Computed values

compound	space group	method	result
Cu-Ti-Ga compound Cu2TiGa	F-43m, No. 216	r2SCAN meta-GGA	4p orbital population per Ga atom (occupied states) 2.8; Ga 4p-band center vs. E_F (occupied states) -3.59 eV
barium calcium lanthanum telluride (BaCa2LaTe4)	P2/m, No. 10	r2SCAN+rVV10	5p orbital population per Ba atom (occupied states) 6.0; Ba 5p-band center vs. E_F (occupied states) -14.54 eV; 5d orbital population per La atom (occupied states) 2.1; 4f orbital population per La atom (occupied states) 0.2; La 4f-band center vs. E_F (occupied states) -2.71 eV; 5s orbital population per Te atom (occupied states) 1.8
NaMgAl(SO4)3	R3c	r2SCAN meta-GGA	3p orbital population per Al atom (occupied states) 0.8; occupied Al 3p band center relative to the valence band maximum -7.08 eV; 3p orbital population per S atom (occupied states) 1.2; occupied S 3p band center relative to the valence band maximum -6.52 eV; 2p orbital population per O atom (occupied states) 5.0; occupied O 2p band center relative to the valence band maximum -3.18 eV
lithium cadmium chromium fluoride (LiCd2CrF8)	Cmmm, No. 65	r2SCAN+U	4d orbital population per Cd atom (occupied states) 9.9; occupied Cd 4d band center relative to the valence band maximum -6.10 eV; 3d orbital population per Cr atom (occupied states) 3.8; occupied Cr 3d band center relative to the valence band maximum -1.90 eV; 2p orbital population per F atom (occupied states) 5.7; occupied F 2p band center relative to the valence band maximum -3.33 eV